We ran r²SCAN on an extra F atom in amorphous Ti42Si8N50 (in one cell, at the highest saddle of the easiest endless path, with nearby atoms Ti 2.01, Ti 2.03, Ti 2.07, N 2.30, Ti 2.49 Å away) (remark: a learned potential made the glass) and found that its imaginary vibrational frequency of F in the fixed host (lowest of three modes) is 28 cm⁻¹, its frozen-host F vibrational frequency ν_2 (second of three in ascending order) is 411 cm⁻¹ and its ω_max of the three F vibrational modes in the frozen-host approximation is 544 cm⁻¹.